DFT results

## Cu3Li4O6 (space group #8)
DFT (r2SCAN) results
states at the Fermi level per eV per atom of its element (Cu 3d): 0.28
states at the Fermi level per eV per atom of its element (O 2p): 0.20

## AgScAs2 (space group #129)
DFT (r2SCAN) results
states at the Fermi level per eV per atom of its element (Sc 3d): 0.22
states at the Fermi level per eV per atom of its element (Ag 4d): 0.053
states at the Fermi level per eV per atom of its element (As 4s): 0.022
states at the Fermi level per eV per atom of its element (As 4p): 0.32

## Mg2Pd4Ga3 (space group C2/m)
DFT (r2SCAN) results
states at the Fermi level per eV per atom of its element (Pd 4d): 0.23
states at the Fermi level per eV per atom of its element (Ga 4s): 0.076
states at the Fermi level per eV per atom of its element (Ga 4p): 0.44

## BeIr5Mg2B2 (space group #127)
DFT (r2SCAN) results
states at the Fermi level per eV per atom of its element (Ir 5d): 0.49
states at the Fermi level per eV per atom of its element (B 2p): 0.16